Simulation summary

the reaction Ru(dmpd)2* → Ru(dmpd)* + dmpd* on Ru(10-15), dmpd: 2,4-dimethylpentadienyl; rev-vdW-DF2 (remark: this method puts whole depositions too far uphill); reaction energy at infinite separation of the adsorbed species -2.33 eV